tetragonal CaSi$_{2}$, geometry optimized at the r²SCAN level | HSE06 | product of bulk resistivity and electron mean free path for current along a, with constant mean free path 17.9 ×10⁻¹⁶ Ω m² | ρ₀λ product along c (constant mean free path approximation) 34.3 ×10⁻¹⁶ Ω m² | constant-mean-free-path ρλ (harmonic mean over the three principal axes) 21.3 ×10⁻¹⁶ Ω m²
LaNiGa in P21/c, r2SCAN structure, axes a < b < c | LAK | constant-mean-free-path ρλ (harmonic mean over the three principal axes) 33.8 ×10⁻¹⁶ Ω m²
MoNiP$_{2}$ in No. 194, geometry optimized at the r²SCAN level | HSE06 | product of bulk resistivity and electron mean free path for current along a, with constant mean free path 25.4 ×10⁻¹⁶ Ω m² | ρ₀λ product along c (constant mean free path approximation) 22.6 ×10⁻¹⁶ Ω m² | constant-mean-free-path ρλ (harmonic mean over the three principal axes) 24.4 ×10⁻¹⁶ Ω m²
LaMgGa in No. 189, geometry optimized at the r²SCAN level | PBEsol | product of bulk resistivity and electron mean free path for current along a, with constant mean free path 121 ×10⁻¹⁶ Ω m² | ρ₀λ product along c (constant mean free path approximation) 64.7 ×10⁻¹⁶ Ω m² | constant-mean-free-path ρλ (harmonic mean over the three principal axes) 93.7 ×10⁻¹⁶ Ω m²
Lu$_{3}$Ir$_{2}$Ge$_{3}$ in No. 63, r2SCAN-optimized geometry with lattice parameters a < b < c | HSE06 | product of bulk resistivity and electron mean free path for current along a, with constant mean free path 17.2 ×10⁻¹⁶ Ω m² | b-axis ρ₀λ figure of merit in the constant-mean-free-path approximation 38.2 ×10⁻¹⁶ Ω m² | ρ₀λ product along c (constant mean free path approximation) 30.9 ×10⁻¹⁶ Ω m² | constant-mean-free-path ρλ (harmonic mean over the three principal axes) 25.7 ×10⁻¹⁶ Ω m²
Sr$_{3}$Au$_{2}$ in No. 148, geometry optimized at the r²SCAN level | PBEsol | product of bulk resistivity and electron mean free path for current along a, with constant mean free path 42.0 ×10⁻¹⁶ Ω m² | ρ₀λ product along c (constant mean free path approximation) 26.0 ×10⁻¹⁶ Ω m² | constant-mean-free-path ρλ (harmonic mean over the three principal axes) 34.9 ×10⁻¹⁶ Ω m²
YZnAl in No. 194, geometry optimized at the r²SCAN level | PBEsol | product of bulk resistivity and electron mean free path for current along a, with constant mean free path 13.8 ×10⁻¹⁶ Ω m² | ρ₀λ product along c (constant mean free path approximation) 16.0 ×10⁻¹⁶ Ω m² | constant-mean-free-path ρλ (harmonic mean over the three principal axes) 14.5 ×10⁻¹⁶ Ω m²
ScRhGe in No. 189, geometry optimized at the r²SCAN level | LAK | product of bulk resistivity and electron mean free path for current along a, with constant mean free path 104 ×10⁻¹⁶ Ω m² | ρ₀λ product along c (constant mean free path approximation) 6.84 ×10⁻¹⁶ Ω m² | constant-mean-free-path ρλ (harmonic mean over the three principal axes) 18.1 ×10⁻¹⁶ Ω m²
Ni$_{2}$AuSn$_{4}$ in No. 166, geometry optimized at the r²SCAN level | LAK | product of bulk resistivity and electron mean free path for current along a, with constant mean free path 11.3 ×10⁻¹⁶ Ω m² | ρ₀λ product along c (constant mean free path approximation) 29.5 ×10⁻¹⁶ Ω m² | constant-mean-free-path ρλ (harmonic mean over the three principal axes) 14.2 ×10⁻¹⁶ Ω m²
Zr5AlPb3 in P63/mcm, r2SCAN structure | r2SCAN | product of bulk resistivity and electron mean free path for current along a, with constant mean free path 39.9 ×10⁻¹⁶ Ω m² | ρ₀λ product along c (constant mean free path approximation) 12.5 ×10⁻¹⁶ Ω m² | constant-mean-free-path ρλ (harmonic mean over the three principal axes) 23.1 ×10⁻¹⁶ Ω m²
YAu$_{2}$ in No. 139 | TASK (remark: not checked against measurements) | product of bulk resistivity and electron mean free path for current along a, with constant mean free path 17.0 ×10⁻¹⁶ Ω m² | ρ₀λ product along c (constant mean free path approximation) 13.0 ×10⁻¹⁶ Ω m² | direction-averaged ρ₀λ product (constant mean free path approximation) 15.4 ×10⁻¹⁶ Ω m²
tetragonal Zr$_{2}$Cu, geometry optimized at the r²SCAN level | r²SCAN with spin–orbit coupling (remark: the lattice has imaginary phonons at 295 K in one or more functionals) | product of bulk resistivity and electron mean free path for current along a, with constant mean free path 14.1 ×10⁻¹⁶ Ω m² | ρ₀λ product along c (constant mean free path approximation) 23.0 ×10⁻¹⁶ Ω m² | constant-mean-free-path ρλ (harmonic mean over the three principal axes) 16.2 ×10⁻¹⁶ Ω m²
NaHg$_{2}$ in No. 191, geometry optimized at the r²SCAN level | r²SCAN with spin–orbit coupling (remark: the lattice has imaginary phonons at 295 K in one or more functionals) | product of bulk resistivity and electron mean free path for current along a, with constant mean free path 15.2 ×10⁻¹⁶ Ω m² | ρ₀λ product along c (constant mean free path approximation) 10.7 ×10⁻¹⁶ Ω m² | constant-mean-free-path ρλ (harmonic mean over the three principal axes) 13.3 ×10⁻¹⁶ Ω m²
AuCd$_{3}$ in No. 185, geometry optimized at the r²SCAN level | LAK | product of bulk resistivity and electron mean free path for current along a, with constant mean free path 14.7 ×10⁻¹⁶ Ω m² | ρ₀λ product along c (constant mean free path approximation) 19.2 ×10⁻¹⁶ Ω m² | constant-mean-free-path ρλ (harmonic mean over the three principal axes) 15.9 ×10⁻¹⁶ Ω m²
CrSi2-type HfSn$_{2}$, geometry optimized at the r²SCAN level | LAK | product of bulk resistivity and electron mean free path for current along a, with constant mean free path 15.0 ×10⁻¹⁶ Ω m² | ρ₀λ product along c (constant mean free path approximation) 19.3 ×10⁻¹⁶ Ω m² | constant-mean-free-path ρλ (harmonic mean over the three principal axes) 16.2 ×10⁻¹⁶ Ω m²
TaPt$_{3}$ in No. 59, at the r2SCAN equilibrium geometry, lattice constants ordered a < c < b | LAK | product of bulk resistivity and electron mean free path for current along a, with constant mean free path 12.9 ×10⁻¹⁶ Ω m² | b-axis ρ₀λ figure of merit in the constant-mean-free-path approximation 13.2 ×10⁻¹⁶ Ω m² | ρ₀λ product along c (constant mean free path approximation) 29.9 ×10⁻¹⁶ Ω m² | constant-mean-free-path ρλ (harmonic mean over the three principal axes) 16.1 ×10⁻¹⁶ Ω m²
PdSn in No. 62, r2SCAN-relaxed structure, b < a < c | r2SCAN | product of bulk resistivity and electron mean free path for current along a, with constant mean free path 15.3 ×10⁻¹⁶ Ω m² | b-axis ρ₀λ figure of merit in the constant-mean-free-path approximation 15.5 ×10⁻¹⁶ Ω m² | ρ₀λ product along c (constant mean free path approximation) 20.5 ×10⁻¹⁶ Ω m² | constant-mean-free-path ρλ (harmonic mean over the three principal axes) 16.8 ×10⁻¹⁶ Ω m²
HfRh3 in Pm-3m | PBEsol (remark: not checked against measurements) | ρ₀λ product (constant mean free path approximation) 7.10 ×10⁻¹⁶ Ω m²
fluorite-type PtAl2 in Fm-3m | TASK (remark: not checked against measurements) | ρ₀λ product (constant mean free path approximation) 8.22 ×10⁻¹⁶ Ω m²
Pd$_{2}$Tl in No. 62, r2SCAN-relaxed structure, b < a < c | PBEsol | product of bulk resistivity and electron mean free path for current along a, with constant mean free path 32.0 ×10⁻¹⁶ Ω m² | b-axis ρ₀λ figure of merit in the constant-mean-free-path approximation 12.4 ×10⁻¹⁶ Ω m² | ρ₀λ product along c (constant mean free path approximation) 10.4 ×10⁻¹⁶ Ω m² | constant-mean-free-path ρλ (harmonic mean over the three principal axes) 14.5 ×10⁻¹⁶ Ω m²
Y$_{4}$Rh$_{9}$Si$_{5}$ in No. 166, geometry optimized at the r²SCAN level | LAK | product of bulk resistivity and electron mean free path for current along a, with constant mean free path 31.3 ×10⁻¹⁶ Ω m² | ρ₀λ product along c (constant mean free path approximation) 12.2 ×10⁻¹⁶ Ω m² | constant-mean-free-path ρλ (harmonic mean over the three principal axes) 20.6 ×10⁻¹⁶ Ω m²
Sr2Rh5B4 in Fmmm, r2SCAN structure, axes a < b < c | HSE06 | product of bulk resistivity and electron mean free path for current along a, with constant mean free path 20.1 ×10⁻¹⁶ Ω m² | b-axis ρ₀λ figure of merit in the constant-mean-free-path approximation 22.6 ×10⁻¹⁶ Ω m² | ρ₀λ product along c (constant mean free path approximation) 20.2 ×10⁻¹⁶ Ω m² | constant-mean-free-path ρλ (harmonic mean over the three principal axes) 20.9 ×10⁻¹⁶ Ω m²
NiBi2 in C2/m, r2SCAN structure, axes b < c < a | r²SCAN with spin–orbit coupling | constant-mean-free-path ρλ (harmonic mean over the three principal axes) 21.9 ×10⁻¹⁶ Ω m²
ThCr2Si2-type SrPd$_{2}$Sb$_{2}$ in No. 139, geometry optimized at the r²SCAN level | HSE06 | product of bulk resistivity and electron mean free path for current along a, with constant mean free path 18.3 ×10⁻¹⁶ Ω m² | ρ₀λ product along c (constant mean free path approximation) 11.8 ×10⁻¹⁶ Ω m² | constant-mean-free-path ρλ (harmonic mean over the three principal axes) 15.4 ×10⁻¹⁶ Ω m²